DFT results

Formula; Symmetry; Case; Method; Remark; Result; expt.
Ti3Ni2Zn3; P-62m, No. 189; on the lattice of Ti3Ni2Au3; GGA-PBEsol; -; electronic density of states near the Fermi level (within about 0.2 eV) 0.900 states/eV per atom; -
VNbC2; Pmm2, No. 25; -; MS-PBEl; -; "electronic density of states near the Fermi level (within about 0.2 eV) 0.959 states/eV per atom; mean carrier speed at the Fermi energy 2.597 10⁵ m/s"; -
Pd; Fm-3m; +1.6% biaxial strain in the (110) plane, other dimensions held; LAK; -; "electronic density of states near the Fermi level (within about 0.2 eV) 2.420 states/eV per atom; mean carrier speed at the Fermi energy 2.495 10⁵ m/s; ħω_p (directional average) 6.321 eV; (ρλ)_avg over directions 5.461 10⁻¹⁶ Ω m²; strain energy Es 7.204 meV per atom; average of the two in-plane principal stresses (tension taken as positive) 4.113 GPa"; unstrained Pd (Fm-3m): plasma energy = 5.5 eV
delta′-NbN; P63/mmc; at 10 GPa; LDA; -; "electronic density of states near the Fermi level (within about 0.2 eV) 0.194 states/eV per atom; mean carrier speed at the Fermi energy 5.066 10⁵ m/s"; -
Y2BiO2; I4/mmm, No. 139; -; WC; -; electronic density of states near the Fermi level (within about 0.2 eV) 0.123 states/eV per atom; -
Zr2S; P-3m1, No. 164; -; HSE12+SOC; -; "electronic density of states near the Fermi level (within about 0.2 eV) 0.241 states/eV per atom; mean carrier speed at the Fermi energy 5.207 10⁵ m/s"; -
Ba2MoCuN; P4/mmm; -; LDA; -; "electronic density of states near the Fermi level (within about 0.2 eV) 0.857 states/eV per atom; spin polarisation near the Fermi level -40.12 %"; -
SrAg; R-3m; -; r²SCAN; -; "electronic density of states near the Fermi level (within about 0.2 eV) 0.564 states/eV per atom; mean carrier speed at the Fermi energy 5.580 10⁵ m/s"; -
ZnZrTa; Cmme, No. 67; -; GGA-PBEsol; -; "electronic density of states near the Fermi level (within about 0.2 eV) 0.893 states/eV per atom; ħω_p (directional average) 4.687 eV; (ρλ)_avg over directions 10.60 10⁻¹⁶ Ω m²"; -
TiTa2Al4; I4/mmm, No. 139; -; rev-vdW-DF2; doubtful: the average over energy may be far from the value at the Fermi level itself, and can even change the other way; electronic density of states near the Fermi level (within about 0.2 eV) 0.410 states/eV per atom; -
MoNi2Al; P4/mmm, No. 123; on the lattice of MoRu2Al; SCAN+rVV10; -; "electronic density of states near the Fermi level (within about 0.2 eV) 1.023 states/eV per atom; mean carrier speed at the Fermi energy 3.191 10⁵ m/s"; -
Ru2PtNi; Pmm2, No. 25; -; HSE12s+SOC; -; "electronic density of states near the Fermi level (within about 0.2 eV) 0.751 states/eV per atom; mean carrier speed at the Fermi energy 4.589 10⁵ m/s"; -